Calculated properties

Formula & System & Theory & Remark & ⁶⁷Zn quadrupole coupling constant (C_Q) [MHz] \\
\hline
amorphous InGaZnO4 of low density (4.75 g/cm³) & Zn atom (bonded to 4 O; 3.83 Å from the defect) at interstitial H (charge -1; as H on metal; nearest metals Ga at 1.6 Å, Zn at 2.4 Å, Ga at 3.3 Å, Zn at 3.4 Å and Zn at 3.5 Å) & HSE06 on r2SCAN geometries & such values missed their lab check; a learned potential made the glass; usually not the lowest form at this charge & 24.8 \\